{"compound": "interstitial B at the coincidence interface of tetragonal MoSi2(110) with N-terminated wurtzite AlN(000-1)", "system": "interfacial solute density of one atom per 0.71 nm², 4:9 surface cells in coincidence at 0.1°, AlN side strained by -2.8% and -3.1%", "method": "GGA-PBEsol", "remark": "not checked against measurements; an idealized interface, with no sites tried inside the AlN", "interstitial segregation energy from bulk MoSi2 at the lowest-energy segregation site (negative if exothermic) [eV]": -2.29}